First-principles data

[TM] tetragonal strontium orthogermanate (I4/mmm, tetragonal): formation enthalpy = -2.6 eV/atom
[DFT (r2SCAN)] rhombohedral As3Bi4In7 (R3m, rhombohedral): formation enthalpy = -0.2 eV/atom
[DFT-PBEsol] cubic Co4IrTi (F-43m, cubic): formation enthalpy = -0.2 eV/atom
[hybrid DFT (HSE06)] tetragonal AsCo2GaNb2 (I-42d, tetragonal): formation enthalpy = -0.4 eV/atom
[SevenNet-l3i5 (machine-learned potential)] hexagonal zinc telluride (P6_422, hexagonal): formation enthalpy = -0.3 eV/atom; vs experimental value: ZnTe (zincblende, F-43m): formation enthalpy -0.6244 eV/atom (298 K)
[HSE06+D3(BJ)] TiBi4 (Ibam): formation enthalpy = -0.1 eV/atom
[DFT (LDA)] orthorhombic B2GaIn4N7 (Imm2, orthorhombic) (remark: doubtful: it includes the strain energy of another functional's geometry): formation enthalpy = -0.5 eV/atom
[DFT-PBEsol] cubic HfLa (Pm-3m, cubic): formation enthalpy = 0.3 eV/atom
[DFT-PBEsol] trigonal Cu2Ni (P-3m1, trigonal): formation enthalpy = 0.0 eV/atom
[PET-OMat-S (machine-learned potential)] tetragonal CrNbW (P-4m2, tetragonal): formation enthalpy = 0.1 eV/atom
[SevenNet-0 (machine-learned potential)] orthorhombic N3Sc2Ti (Cmcm, orthorhombic): formation enthalpy = -1.9 eV/atom
[optB88-vdW] monoclinic NbS8SnTi2 (P2/m, monoclinic) (remark: doubtful: it includes the strain energy of another functional's geometry): formation enthalpy = -1.2 eV/atom
[r2SCAN+D3(BJ)] monoclinic PtSe8TiZr2 (P2/m, monoclinic): formation enthalpy = -1.2 eV/atom
[rev-vdW-DF2] trigonal S3SeV2 (P3m1, trigonal): formation enthalpy = -1.0 eV/atom
[SOGGA] rhombohedral GeSeSnTe (R-3m, rhombohedral), R-3m atomic arrangement with 38% mixed pairs (remark: doubtful: it includes the strain energy of another functional's geometry): formation enthalpy = -0.2 eV/atom
[DFT-PBEsol] Sr2Ni2CP2 (C2/m): formation enthalpy = -0.5 eV/atom
[DFT-PBEsol] Pd2NiSi4 (C2/m) (remark: doubtful: it relaxed to a cell whose proportions differ from the given one's by over 8%): formation enthalpy = -0.4 eV/atom
[DFT-PBEsol] monoclinic Cu2HfSSe2 (C2/m, monoclinic): formation enthalpy = -0.8 eV/atom
[hybrid DFT (HSE06)] tetragonal Co2MnRh5 (I4/mmm, tetragonal) (remark: doubtful: it includes the strain energy of another functional's geometry): formation enthalpy = -0.2 eV/atom
[MACE-MPA-0 (machine-learned potential)] rhombohedral Al4Ni3 (R-3m, rhombohedral): formation enthalpy = -0.3 eV/atom
[hybrid DFT (HSE06)] tetragonal MnPd4Sc5 (P4/mmm, tetragonal), ferromagnetic order (remark: doubtful: it includes the strain energy of another functional's geometry): formation enthalpy = -0.8 eV/atom
[DFT-PBEsol] monoclinic Br4Cu2KRb5 (C2/m, monoclinic): formation enthalpy = -1.0 eV/atom
[TPSS] Mg2PbSnSe4 (P2/m) (remark: doubtful: it includes the strain energy of another functional's geometry): formation enthalpy = -0.9 eV/atom
[OFR2] rhombohedral Al3In4P4Sb3 (R3m, rhombohedral) (remark: doubtful: it includes the strain energy of another functional's geometry): formation enthalpy = -0.3 eV/atom